Relaxed structures from a DFT study of Al(N(CH3)2)(dmap) adsorbed on Al/Cu-terminated θ-CuAl2(101)

They can include metastable forms and reference structures, such as a clean host or a free molecule. Learned potentials proposed many of the starting structures, and made any amorphous part.

A slab (Al65C7Cu32H18N2O), relaxed in rev-vdW-DF2 with the first 40 atoms held:
125
Lattice="14.366 0 0 -5.9777 13.0633 0 0 0 25" pbc="T T F"
Al 4.841 0.175 6
Al 9.481 1.808 6
Al -0.245 3.441 6
Al 4.395 5.074 6
Al 9.035 6.707 6
Al -0.691 8.339 6
Al 3.949 9.972 6
Al 8.589 11.605 6
Cu 0.677 1.055 6.348
Cu 5.317 2.688 6.348
Cu 9.958 4.321 6.348
Cu 0.232 5.954 6.348
Cu 4.872 7.587 6.348
Cu 9.512 9.22 6.348
Cu -0.214 10.852 6.348
Cu 4.426 12.485 6.348
Al 12.49 0.901 6.696
Al 2.764 2.534 6.696
Al 7.404 4.167 6.696
Al -2.322 5.8 6.696
Al 2.318 7.433 6.696
Al 6.958 9.066 6.696
Al -2.768 10.699 6.696
Al 1.872 12.332 6.696
Al 7.045 1.556 7.896
Al 11.685 3.189 7.896
Al 1.959 4.822 7.896
Al 6.599 6.455 7.896
Al -3.127 8.088 7.896
Al 1.513 9.721 7.896
Al 6.153 11.353 7.896
Al -3.573 12.986 7.896
Cu 4.492 1.402 8.244
Cu 9.132 3.035 8.244
Cu -0.594 4.668 8.244
Cu 4.046 6.301 8.244
Cu 8.686 7.934 8.244
Cu -1.04 9.567 8.244
Cu 3.6 11.2 8.244
Cu 8.24 12.833 8.244
Al 10.036 0.652 8.591
Al 0.285 2.26 8.597
Al 4.952 3.91 8.593
Al 9.608 5.55 8.579
Al -0.137 7.173 8.595
Al 4.52 8.792 8.584
Al 9.141 10.448 8.578
Al -0.584 12.08 8.567
Al 2.708 2.508 9.714
Al 7.397 4.143 9.732
Al -2.787 10.639 9.719
Al 12.472 0.849 9.77
Al -2.337 5.736 9.775
Al 2.305 7.374 9.771
Al 6.951 9.016 9.771
Al 1.843 12.281 9.763
Cu 3.184 4.999 10.135
Cu 7.837 6.626 10.135
Cu -1.9 8.247 10.148
Cu 2.767 9.862 10.108
Cu 7.391 11.528 10.145
Cu 3.651 0.131 10.186
Cu 8.273 1.749 10.197
Cu -1.444 3.352 10.155
Al 5.747 1.558 10.462
Al 10.379 3.156 10.512
Al 0.644 4.77 10.519
Al 5.278 6.454 10.486
Al 9.91 8.036 10.519
Al 0.231 9.6 10.499
Al 4.844 11.314 10.506
Al -4.873 12.99 10.54
Al -0.589 11.94 11.474
Al 9.991 0.573 11.634
Al 4.87 3.906 11.617
Al 9.084 10.388 11.629
Al 0.312 2.203 11.677
Al 9.493 5.458 11.684
Al -0.209 7.087 11.652
Al 4.439 8.754 11.664
Cu 7.448 0.301 12.03
Cu 12.1 1.972 12.05
Cu 2.362 3.61 12.04
Cu 6.976 5.273 11.997
Cu -2.747 6.861 12.042
Cu 6.557 10.142 12.038
Cu -3.139 11.748 11.957
Cu 1.922 8.486 12.052
Al 3.403 1.435 12.338
Al -2.794 9.36 12.334
Al 2.016 10.98 12.284
Al 7.344 2.905 12.398
Al 12.042 4.472 12.351
Al 2.326 6.093 12.361
Al 6.965 7.748 12.356
Al 6.544 12.644 12.351
Al 6.214 0.864 13.924
O 4.372 1.104 13.99
N 6.993 2.566 14.459
H -1.378 11.518 14.528
H 1.732 0.665 14.615
H 8.961 1.758 14.609
H 5.167 3.633 14.682
H 8.864 3.528 14.841
H 0.255 10.887 14.827
H 6.628 4.616 14.916
C 8.354 2.568 15.044
H -3.332 12.242 14.958
C 6.185 3.62 15.099
C 2.476 0.213 15.29
C 3.75 1.046 15.303
C -0.571 11.46 15.27
H 3.481 2.081 15.584
N -0.083 12.822 15.625
H 1.902 12.177 15.94
H 8.318 2.439 16.14
H 6.129 3.464 16.194
H -0.936 10.947 16.177
H 2.041 0.196 16.301
C 4.831 0.558 16.302
C 1.105 12.682 16.502
H 7.432 0.609 16.817
H 5.333 1.425 16.755
H -1.604 13.028 17.112
H 0.854 12.084 17.393

A slab (Al65C7Cu32H18N2O), relaxed in rev-vdW-DF2 with the first 40 atoms held:
125
Lattice="14.366 0 0 -5.9777 13.0633 0 0 0 25" pbc="T T F"
Al 4.841 0.175 6
Al 9.481 1.808 6
Al -0.245 3.441 6
Al 4.395 5.074 6
Al 9.035 6.707 6
Al -0.691 8.339 6
Al 3.949 9.972 6
Al 8.589 11.605 6
Cu 0.677 1.055 6.348
Cu 5.317 2.688 6.348
Cu 9.958 4.321 6.348
Cu 0.232 5.954 6.348
Cu 4.872 7.587 6.348
Cu 9.512 9.22 6.348
Cu -0.214 10.852 6.348
Cu 4.426 12.485 6.348
Al 12.49 0.901 6.696
Al 2.764 2.534 6.696
Al 7.404 4.167 6.696
Al -2.322 5.8 6.696
Al 2.318 7.433 6.696
Al 6.958 9.066 6.696
Al -2.768 10.699 6.696
Al 1.872 12.332 6.696
Al 7.045 1.556 7.896
Al 11.685 3.189 7.896
Al 1.959 4.822 7.896
Al 6.599 6.455 7.896
Al -3.127 8.088 7.896
Al 1.513 9.721 7.896
Al 6.153 11.353 7.896
Al -3.573 12.986 7.896
Cu 4.492 1.402 8.244
Cu 9.132 3.035 8.244
Cu -0.594 4.668 8.244
Cu 4.046 6.301 8.244
Cu 8.686 7.934 8.244
Cu -1.04 9.567 8.244
Cu 3.6 11.2 8.244
Cu 8.24 12.833 8.244
Al 10.062 0.625 8.58
Al 0.309 2.283 8.58
Al 4.942 3.912 8.571
Al 9.588 5.552 8.593
Al -0.164 7.159 8.596
Al 4.511 8.809 8.593
Al 9.161 10.449 8.58
Al -0.584 12.072 8.596
Al 2.745 2.475 9.724
Al 2.263 7.409 9.703
Al 6.954 9.036 9.741
Al 12.486 0.849 9.774
Al 7.365 4.123 9.752
Al -2.341 5.745 9.77
Al -2.784 10.637 9.777
Al 1.86 12.275 9.767
Cu 3.634 0.086 10.149
Cu 8.307 1.691 10.09
Cu -1.44 3.362 10.146
Cu 2.738 9.902 10.129
Cu 7.391 11.521 10.14
Cu 3.208 5.023 10.186
Cu 7.822 6.645 10.206
Cu -1.895 8.251 10.155
Al 5.769 1.447 10.499
Al 10.382 3.149 10.502
Al 0.661 4.822 10.542
Al 5.296 6.45 10.463
Al 9.928 8.053 10.514
Al 0.19 9.683 10.515
Al 4.836 11.348 10.488
Al -4.899 12.935 10.524
Al 4.942 3.767 11.506
Al 0.257 2.223 11.633
Al 9.539 5.465 11.643
Al 4.413 8.805 11.617
Al 9.976 0.589 11.664
Al -0.137 7.106 11.66
Al 9.05 10.36 11.685
Al -0.65 12 11.654
Cu 7.462 0.334 12.045
Cu 12.095 1.974 12.04
Cu 2.396 3.586 11.969
Cu 6.992 5.196 12.039
Cu -2.717 6.867 12.049
Cu 1.903 8.521 12.021
Cu 6.532 10.157 12.006
Cu -3.187 11.763 12.045
Al 7.646 2.837 12.24
Al 2.762 1.202 12.34
Al 2.93 6.344 12.316
Al 12.08 4.478 12.352
Al 6.854 7.782 12.428
Al -2.774 9.369 12.351
Al 1.881 11.001 12.355
Al 6.522 12.64 12.36
Al 5.698 5.712 13.924
O 3.86 6.039 13.982
H 1.425 4.813 14.482
N 6.468 7.407 14.486
H 5.563 2.636 14.556
H 8.44 6.612 14.643
H 4.631 8.456 14.699
H 1.295 6.554 14.863
H 8.328 8.378 14.9
H 3.56 3.61 14.956
H 6.082 9.45 14.959
C 7.823 7.412 15.085
C 5.644 8.45 15.127
C 1.737 5.602 15.187
C 3.249 5.702 15.261
H 7.042 3.183 15.387
C 5.949 3.115 15.466
N 5.373 4.479 15.597
C 3.883 4.382 15.675
H 3.524 6.509 15.967
H 1.335 5.355 16.182
H 7.777 7.266 16.179
H 5.577 8.284 16.22
H 5.677 2.507 16.346
H 3.577 4.076 16.691
H 7.01 5.183 16.737
C 5.919 5.111 16.823
H 5.505 6.119 16.952
H 5.667 4.499 17.705

A slab (Al65C7Cu32H18N2O), relaxed in rev-vdW-DF2 with the first 40 atoms held:
125
Lattice="14.366 0 0 -5.9777 13.0633 0 0 0 25" pbc="T T F"
Al 4.841 0.175 6
Al 9.481 1.808 6
Al -0.245 3.441 6
Al 4.395 5.074 6
Al 9.035 6.707 6
Al -0.691 8.339 6
Al 3.949 9.972 6
Al 8.589 11.605 6
Cu 0.677 1.055 6.348
Cu 5.317 2.688 6.348
Cu 9.958 4.321 6.348
Cu 0.232 5.954 6.348
Cu 4.872 7.587 6.348
Cu 9.512 9.22 6.348
Cu -0.214 10.852 6.348
Cu 4.426 12.485 6.348
Al 12.49 0.901 6.696
Al 2.764 2.534 6.696
Al 7.404 4.167 6.696
Al -2.322 5.8 6.696
Al 2.318 7.433 6.696
Al 6.958 9.066 6.696
Al -2.768 10.699 6.696
Al 1.872 12.332 6.696
Al 7.045 1.556 7.896
Al 11.685 3.189 7.896
Al 1.959 4.822 7.896
Al 6.599 6.455 7.896
Al -3.127 8.088 7.896
Al 1.513 9.721 7.896
Al 6.153 11.353 7.896
Al -3.573 12.986 7.896
Cu 4.492 1.402 8.244
Cu 9.132 3.035 8.244
Cu -0.594 4.668 8.244
Cu 4.046 6.301 8.244
Cu 8.686 7.934 8.244
Cu -1.04 9.567 8.244
Cu 3.6 11.2 8.244
Cu 8.24 12.833 8.244
Al 10.044 0.649 8.593
Al 0.311 2.286 8.579
Al 4.934 3.909 8.583
Al 9.589 5.543 8.597
Al -0.144 7.175 8.587
Al 4.481 8.797 8.576
Al 9.153 10.454 8.577
Al -0.577 12.072 8.586
Al 7.382 4.109 9.738
Al 6.932 9.045 9.689
Al -2.788 10.661 9.732
Al 12.498 0.86 9.767
Al 2.734 2.487 9.76
Al -2.342 5.747 9.767
Al 2.283 7.376 9.768
Al 1.848 12.286 9.767
Cu 3.632 0.099 10.136
Cu 8.271 1.727 10.143
Cu 3.175 4.993 10.15
Cu -1.92 8.255 10.124
Cu 2.708 9.896 10.132
Cu -1.451 3.356 10.159
Cu 7.843 6.656 10.182
Cu 7.422 11.531 10.159
Al 5.716 1.526 10.503
Al 10.372 3.14 10.509
Al 0.624 4.794 10.512
Al 5.271 6.372 10.493
Al 0.177 9.68 10.497
Al 4.783 11.363 10.45
Al 9.851 8.209 10.62
Al -4.895 12.894 10.57
Al 4.397 8.722 11.521
Al 0.255 2.203 11.63
Al 9.535 5.484 11.62
Al -0.647 12.013 11.634
Al 9.927 0.607 11.675
Al 4.857 3.832 11.654
Al -0.222 7.126 11.657
Cu 6.443 10.156 11.871
Cu 7.417 0.345 12.042
Cu 12.082 1.958 12.049
Cu 2.334 3.622 12.046
Cu 6.984 5.203 11.977
Cu -2.746 6.894 12.027
Cu 1.892 8.513 12.045
Cu -3.136 11.795 12.031
Al 9.081 10.448 12.124
Al 2.805 1.239 12.328
Al 7.391 2.835 12.345
Al 6.899 7.736 12.292
Al -2.586 9.432 12.271
Al 1.846 11.007 12.341
Al 6.392 12.597 12.342
Al 12.032 4.486 12.35
Al 2.299 6.117 12.357
Al 7.009 9.949 14.071
O 7.068 8.072 14.176
N 8.799 10.492 14.377
H 8.378 12.581 14.408
H 4.224 9.007 14.632
H -4.268 12.162 14.611
H 9.565 8.529 14.688
H 5.384 7.126 14.938
H -3.622 9.842 14.942
H 4.159 10.765 14.87
C -5.298 11.856 14.869
H 7.234 5.487 14.982
C 9.689 9.548 15.078
C 6.385 7.443 15.288
C 4.414 9.812 15.354
C 7.154 6.234 15.785
N 5.85 9.832 15.753
H -5.41 11.912 15.97
H 8.17 6.522 16.097
H 9.483 9.545 16.168
H 3.781 9.663 16.245
H 5.842 11.899 16.195
C 6.255 8.527 16.361
H 6.635 5.768 16.637
C 6.077 10.951 16.699
H 7.238 8.681 16.835
H 7.128 10.962 17.015
H 5.531 8.233 17.141
H 5.43 10.841 17.585

A slab (Al65C7Cu32H18N2O), relaxed in rev-vdW-DF2 with the first 40 atoms held:
125
Lattice="14.366 0 0 -5.9777 13.0633 0 0 0 25" pbc="T T F"
Al 4.841 0.175 6
Al 9.481 1.808 6
Al -0.245 3.441 6
Al 4.395 5.074 6
Al 9.035 6.707 6
Al -0.691 8.339 6
Al 3.949 9.972 6
Al 8.589 11.605 6
Cu 0.677 1.055 6.348
Cu 5.317 2.688 6.348
Cu 9.958 4.321 6.348
Cu 0.232 5.954 6.348
Cu 4.872 7.587 6.348
Cu 9.512 9.22 6.348
Cu -0.214 10.852 6.348
Cu 4.426 12.485 6.348
Al 12.49 0.901 6.696
Al 2.764 2.534 6.696
Al 7.404 4.167 6.696
Al -2.322 5.8 6.696
Al 2.318 7.433 6.696
Al 6.958 9.066 6.696
Al -2.768 10.699 6.696
Al 1.872 12.332 6.696
Al 7.045 1.556 7.896
Al 11.685 3.189 7.896
Al 1.959 4.822 7.896
Al 6.599 6.455 7.896
Al -3.127 8.088 7.896
Al 1.513 9.721 7.896
Al 6.153 11.353 7.896
Al -3.573 12.986 7.896
Cu 4.492 1.402 8.244
Cu 9.132 3.035 8.244
Cu -0.594 4.668 8.244
Cu 4.046 6.301 8.244
Cu 8.686 7.934 8.244
Cu -1.04 9.567 8.244
Cu 3.6 11.2 8.244
Cu 8.24 12.833 8.244
Al 9.611 5.557 8.544
Al 10.024 0.644 8.588
Al 0.323 2.277 8.58
Al 4.975 3.897 8.618
Al -0.129 7.179 8.577
Al 4.496 8.811 8.581
Al 9.15 10.447 8.584
Al -0.605 12.071 8.574
Al 6.935 9.043 9.738
Al 1.844 12.254 9.712
Al 12.476 0.853 9.763
Al 2.743 2.478 9.775
Al 7.409 4.15 9.777
Al -2.323 5.748 9.76
Al 2.296 7.364 9.769
Al -2.783 10.641 9.773
Cu 7.796 6.66 10.113
Cu -1.896 8.247 10.142
Cu 2.741 9.873 10.141
Cu 3.621 0.088 10.154
Cu 8.273 1.749 10.191
Cu -1.439 3.357 10.15
Cu 3.203 4.987 10.154
Cu 7.389 11.529 10.152
Al 5.688 1.49 10.498
Al 10.386 3.148 10.491
Al 0.648 4.773 10.515
Al 5.289 6.418 10.509
Al 9.925 8.109 10.481
Al 0.188 9.653 10.501
Al 4.841 11.29 10.492
Al -4.901 12.956 10.512
Al 9.546 5.57 11.405
Al 9.979 0.552 11.578
Al 4.911 3.878 11.626
Al -0.214 7.089 11.649
Al 4.419 8.738 11.64
Al -0.677 11.968 11.63
Al 0.235 2.222 11.657
Al 9.07 10.382 11.66
Cu 7.41 0.255 11.931
Cu 12.074 1.998 12.025
Cu -2.711 6.836 12.021
Cu 1.896 8.487 12.036
Cu 6.538 10.153 12.04
Cu -3.193 11.759 12.047
Cu 2.37 3.602 12.051
Cu 7.1 5.282 12.095
Al 7.298 2.776 12.306
Al 6.914 7.762 12.301
Al 1.853 10.969 12.339
Al 6.491 12.659 12.34
Al 2.73 1.197 12.357
Al 2.306 6.097 12.354
Al -2.758 9.356 12.351
Al 11.626 4.41 12.643
Al 8.632 4.664 13.898
O 10.437 4.311 14.247
H 9.655 1.818 14.291
N 7.825 2.911 14.294
H 10.149 7.085 14.557
H 8.205 0.847 14.679
H 5.9 3.728 14.725
H 8.497 7.73 14.692
C 8.689 1.829 14.816
H 6.001 1.949 14.868
C 6.544 2.894 15.044
C 9.28 7.174 15.227
H 11.578 5.629 15.361
H 12.673 3.412 15.495
C 10.959 4.726 15.53
N 8.752 5.831 15.599
H 6.736 6.45 15.677
H 8.877 1.973 15.897
H 6.731 2.973 16.131
H 9.566 7.726 16.139
C 11.821 3.641 16.151
H 11.245 2.716 16.298
C 7.486 6.011 16.349
C 9.757 5.083 16.405
H 7.125 5.042 16.712
H 9.271 4.161 16.765
H 12.216 3.976 17.122
H 7.647 6.684 17.208
H 10.068 5.679 17.282

A slab (Al65C7Cu32H18N2O), relaxed in rev-vdW-DF2 with the first 40 atoms held:
125
Lattice="14.366 0 0 -5.9777 13.0633 0 0 0 25" pbc="T T F"
Al 4.841 0.175 6
Al 9.481 1.808 6
Al -0.245 3.441 6
Al 4.395 5.074 6
Al 9.035 6.707 6
Al -0.691 8.339 6
Al 3.949 9.972 6
Al 8.589 11.605 6
Cu 0.677 1.055 6.348
Cu 5.317 2.688 6.348
Cu 9.958 4.321 6.348
Cu 0.232 5.954 6.348
Cu 4.872 7.587 6.348
Cu 9.512 9.22 6.348
Cu -0.214 10.852 6.348
Cu 4.426 12.485 6.348
Al 12.49 0.901 6.696
Al 2.764 2.534 6.696
Al 7.404 4.167 6.696
Al -2.322 5.8 6.696
Al 2.318 7.433 6.696
Al 6.958 9.066 6.696
Al -2.768 10.699 6.696
Al 1.872 12.332 6.696
Al 7.045 1.556 7.896
Al 11.685 3.189 7.896
Al 1.959 4.822 7.896
Al 6.599 6.455 7.896
Al -3.127 8.088 7.896
Al 1.513 9.721 7.896
Al 6.153 11.353 7.896
Al -3.573 12.986 7.896
Cu 4.492 1.402 8.244
Cu 9.132 3.035 8.244
Cu -0.594 4.668 8.244
Cu 4.046 6.301 8.244
Cu 8.686 7.934 8.244
Cu -1.04 9.567 8.244
Cu 3.6 11.2 8.244
Cu 8.24 12.833 8.244
Al 10.053 0.651 8.58
Al 0.31 2.275 8.595
Al 4.969 3.892 8.584
Al 9.591 5.549 8.579
Al -0.137 7.177 8.568
Al 4.504 8.817 8.592
Al 9.12 10.426 8.595
Al -0.578 12.072 8.598
Al -2.342 5.749 9.736
Al -2.821 10.663 9.722
Al 1.867 12.304 9.739
Al 12.474 0.839 9.776
Al 2.752 2.474 9.772
Al 7.399 4.117 9.771
Al 2.286 7.385 9.76
Al 6.942 9.015 9.769
Cu 3.631 0.098 10.134
Cu 8.282 1.727 10.137
Cu -1.453 3.353 10.149
Cu 3.216 4.961 10.103
Cu 7.839 6.63 10.146
Cu -1.879 8.287 10.174
Cu 2.74 9.914 10.201
Cu 7.39 11.518 10.156
Al 5.724 1.549 10.489
Al 10.354 3.145 10.522
Al 0.678 4.712 10.503
Al 5.292 6.416 10.504
Al 9.942 8.092 10.537
Al 0.211 9.718 10.465
Al 4.845 11.323 10.513
Al -4.89 12.935 10.52
Al -0.149 7.044 11.489
Al 9.535 5.501 11.637
Al 4.456 8.735 11.635
Al -0.669 12.06 11.627
Al 9.941 0.565 11.684
Al 0.24 2.193 11.651
Al 4.889 3.855 11.66
Al 9.143 10.362 11.678
Cu 7.422 0.368 12.002
Cu 12.066 1.972 12.042
Cu 7.006 5.244 12.038
Cu -2.697 6.882 11.99
Cu 1.908 8.467 12.031
Cu 6.566 10.137 12.05
Cu -3.171 11.764 12.03
Cu 2.372 3.591 12.05
Al 12.022 4.481 12.331
Al 2.503 6.093 12.269
Al 2.769 1.19 12.358
Al 7.412 2.847 12.356
Al 6.995 7.747 12.351
Al -2.178 9.552 12.361
Al 1.796 11.062 12.413
Al 6.509 12.641 12.351
Al 0.665 9.019 13.933
O -1.172 9.307 14.022
H -0.756 6.404 14.497
N 1.465 10.707 14.475
H 3.435 9.896 14.588
H -0.358 11.767 14.735
H 0.941 5.954 14.78
H 3.342 11.664 14.838
H -2.351 7.835 14.884
H -3.679 9.924 14.96
C 2.835 10.703 15.039
H 1.108 12.747 14.977
C 0.664 11.75 15.142
C 0.06 6.429 15.233
C -1.857 8.776 15.194
N 0.394 7.832 15.604
C -2.899 9.749 15.715
H 2.43 7.422 15.986
H -2.442 10.719 15.963
H -0.241 5.871 16.136
H 2.815 10.562 16.135
C -0.78 8.493 16.238
H 0.616 11.568 16.233
C 1.556 7.817 16.522
H -3.38 9.337 16.615
H -0.432 9.446 16.67
H 1.771 8.836 16.866
H -1.181 7.865 17.054
H 1.345 7.176 17.394
